Computed values

crystal	symmetry	functional	remark	enthalpy of formation [eV per atom]
ScGaN2	P3m1	GGA-PBEsol	doubtful: it includes the strain energy of another functional's geometry	-1.08
CaBe2As2	P-3m1	LDA	-	-0.67
PdPt7GeSi7	P1	GGA-PBE	doubtful: it includes the strain energy of another functional's geometry	-0.60
Na4ZrSnSe6	P1	r²SCAN	doubtful: it includes the strain energy of another functional's geometry	-1.19
Si7C3Ge4	Imm2	r²SCAN	doubtful: it includes the strain energy of another functional's geometry	0.27
CdGeI4	Pm	LDA	doubtful: it includes the strain energy of another functional's geometry	-0.77
HfWV2O8	Pmmm	GGA-PBE	doubtful: it includes the strain energy of another functional's geometry	-2.42
Ti4Al2CN	P-3m1	GGA-PBEsol	doubtful: it includes the strain energy of another functional's geometry	-1.10
Ta2V3CN4	I4/mmm	GGA-PBEsol	-	-1.00
ScInN2	C2/m	vdW-DF2	-	-0.91
Ge2Si2C	R3m	PBE+D3	doubtful: it includes the strain energy of another functional's geometry	0.38
NbNO	C2/m	GGA-PBE	-	-1.76